The (111) face of Al2Rh6B (Fm-3m) (18.0-Å-thick slab) was studied in DFT (PBEsol), where its mean density of states in a window of roughly ±0.2 eV centred on EF equals 0.710 states/eV per atom.
A Zn substitutional (ZnSi) (site 1 of 3) in open-framework elemental silicon (Si24) (Cmcm) (1 in every 60 substituted) was studied in TM (remark: doubtful: it includes the strain energy of another functional's geometry), where its ΔE_sub equals 2.15 eV.
Within rVV10, TaMn2S6 (C2/m) is found to have a mean density of states in a window of roughly ±0.4 eV centred on EF of 0.412 states/eV per atom, a spin polarisation near the Fermi level of -65.20 % and a maximum site-projected spin moment of 2.531 Bohr magnetons.
Within r2SCAN meta-GGA, Mo4Nb5 (P-3m1) is found to have an a of 4.556 angstrom, a cell length c of 8.414 angstrom, a D_calc of 9.314 g/cc, an avg. NN distance rNN of 2.748 angstrom and a min. internuclear distance of 2.734 angstrom.
Within r2SCAN meta-GGA, Mg at the Ti position (MgTi) (site 1 of 2) in titanium trialuminide (TiAl3) (I4/mmm) (12.5% Mg substitution) is found to have an a of 3.865 angstrom, a cell length c of 33.81 angstrom, a ⟨d⟩ from the doped site to its 12 NNs of 2.842 angstrom and a ΔV/V (per-atom volumes) of 1.230 %.
Within SCAN+rVV10, the (101) face of Co4Ir (I4/m) (8.9-Å-thick slab) is found to have a mean density of states in a window of roughly ±0.2 eV centred on EF of 0.689 states/eV per atom, a spin polarisation near the Fermi level of -49.11 % and a maximum site-projected spin moment of 2.152 Bohr magnetons.
VLiSi2O6 clinopyroxene (C2/c) was studied in DFT (PBEsol), where its mean density of states in a window of roughly ±0.4 eV centred on EF equals 0.287 states/eV per atom, its spin polarisation near the Fermi level equals 99.99 % and its maximum site-projected spin moment equals 1.551 Bohr magnetons.
Within DFT (PBEsol), a (10-10) film of CuRh3Ti2 (slab thickness ca. 7 Å, Miller indices {211} in the underlying cubic lattice, Au substitution at the outermost Cu positions) is found to have a calculated energy band gap of 0.00 eV.